DFT results

[PBE] Mn-Fe compound Mn₂Fe₃ [#71], (001) slab, 18.8 Å thick film (remark: doubtful): surface formation energy = 2.93 J/m2
[PBE] CoNiSi4 [R-3m], (11-20) surface, 7.5 Å film: work function Φ = 4.96 eV
[PBE] Cu-Pt-Ga compound Cu₆PtGa [#123]: length of lattice vector a = 3.751 Å, unit-cell parameter c = 7.308 Å
[PBEsol] Ti₂NO [#166], (112̄0) slab, 6.0 Å thick film: surface formation energy = 2.63 J/m2
[r²SCAN+D3(BJ)-ATM] tetragonal GeO₂, (110) slab, 12.5 Å thick film: surface formation energy = 1.32 J/m2
[PBE+D3(BJ)] lead fluoride PbF₄ [#139], neutral F-site vacancy (1-fold site), 25-atom supercell, Pb-rich conditions: defect formation enthalpy ΔHf = -0.56 eV
[PBEsol] tantalum tin selenide TaSn₃Se₈, Sb incorporated on the Sn sublattice (site 1 of 2) in a sheet, 1 out of 6: DOS within ~0.4 eV of EF = 0.185 states/eV per atom
[LDA] LuOF [#166], (0001) slab, 18.6 Å thick film: EA = 2.25 eV